Simulation summary

SevenNet-l3i5 (machine-learned potential) gives VTaNbC₃ in No. 156 an incompressibility of 311 GPa.